DFT results

formula, space group, system, functional, remark, γ_surf [J/m2]
VBO4 (110), "C222_1, #20", -, r2SCAN meta-GGA, -, 0.27
Mg2ZnTe3, Cmc21, (100) surface, r2SCAN meta-GGA, -, 0.30
MgIn, I41/a, (100) surface, r2SCAN meta-GGA, -, 0.49
MgNiCr4S8 (211), "I-4m2, #119", -, r2SCAN meta-GGA, may be polar, 0.87
Cs2AgSbCl6 double perovskite, Fm-3m, (311) surface, r2SCAN meta-GGA, perhaps lowered by a distortion, 0.21
Mo6Co5Si7 (31-1), "C2/m, #12", no spin, r2SCAN meta-GGA, -, 2.51
Ta3W, Pm-3n, (310) surface, r2SCAN meta-GGA, -, 2.88
HfMnAs, Pnma, (112) surface, r2SCAN meta-GGA, -, 1.50
LiNiOF (102), "Pmmn, #59", -, r²SCAN+U, -, 0.74
MgFeIr2 (331), "Fm-3m, #225", -, r2SCAN meta-GGA, -, 2.42
diiron arsenide (111), "Amm2, #38", -, r2SCAN meta-GGA, -, 0.63
ZrRh4Ir, P4/mmm, (113) surface, r2SCAN meta-GGA, -, 2.27
Cu12GeV4S16 (21-31), "R3m, #160", -, r2SCAN meta-GGA, may be polar, 0.37
Co2HfAl, Fm-3m, (111) surface, r2SCAN meta-GGA, -, 2.71
ZrNb2N2 (10-12), "P6_3/mmc, #194", -, DFT (PBEsol), -, 2.42
Fe4CoB3 (111), "Cmcm, #63", -, r2SCAN meta-GGA, -, 2.33